DFT results

Calculations on Ba3Pt2AuAs3 [R32] with DFT-LDA (remark: doubtful: it includes the strain energy of another functional's geometry) yield a formation energy from the elements of -1.0 eV/atom.

With r²SCAN, we obtain for MgRh3B [Amm2] a formation energy from the elements of -0.4 eV/atom.

With HSE, we obtain for BePb4SSe4 [R3m] a formation energy from the elements of -0.4 eV/atom.

With TM, we obtain for CdSc3N [Pm-3m] a formation energy from the elements of -1.0 eV/atom.